Calculated properties

[transition-state theory on RPBE//r2SCAN+rVV10] Ge(110):H (1 H per top Ge), etch step (*Ge)(*GeH)2GeH + H2O(g) → (*Ge)(*GeH)2Ge(OH) + H2(g) (H2O replacing H), lateral cell size: 1.36 nm² (remark: r2SCAN+rVV10 missed its lab check on barriers): log base 10 of the number of barrier crossings per second per open site from the gas at 25 °C and 1 Torr = -29.1, log base 10 of the number of barrier crossings per second per open site from the gas at 250 °C and 1 Torr = -15.5, log base 10 of the number of barrier crossings per second per open site from the gas at 600 °C and 1 Torr = -8.1
[r2SCAN] sp²-bonded a-BN with one extra Ru atom, for q = +1, averaged over cells with only the lowest-energy site of each counted (remark: this method missed its lab check; the glass is a bond-switching model): d_min(Ru–X), X = any neighbouring atom = 2.06 Å
[PBEsol + dilute-defect thermodynamics] rhodium silicide (RhSi) (#62), 0.2 at.% Rh-rich (remark: the same calculation in r2SCAN missed its lab check on diffusion in compounds): effective activation energy for diffusion via Si vacancies along the b axis at 300 °C (formation + migration) = 1.63 eV, Q_eff for Rh interstitial-mediated diffusion, ∥ b, 300 °C (E_f + Em) = 2.52 eV, Q_eff for Si interstitial-mediated diffusion, ∥ b, 300 °C (E_f + Em) = 4.97 eV
[rev-vdW-DF2//r2SCAN+rVV10] a-HfO2 with an OH site density of 6.7 sites/nm², reaction O-[C4H12NSi]* + Hf(MeCp)2Me2 → O-Hf(MeCp)2Me* + [C4H12NSi]Me (Hf(MeCp)2Me2 = dimethylbis(methylcyclopentadienyl)hafnium) at a full inhibitor layer of bis(dimethylamino)dimethylsilane (bound by SiMe2(NMe2)2 + H* → SiC4H12N* + C2H7N; 1.7 per nm²), less one molecule per cell,, 1.19 nm² periodic slab model (remark: not checked against measurements; an unconfirmed saddle; one patch of a glass that a learned potential made; other bonds change too): apparent barrier (transition state vs. separated reactants) = 1.73 eV, ETS − EIS, with the adsorbed state as initial state (IS) = 2.89 eV